{"compound": "MgZnSi2P4", "space_group": "P21", "method": "GGA-PBE", "mean interatomic distance between phosphorus and its 2 nearest neighbouring atoms [Å]": 2.270}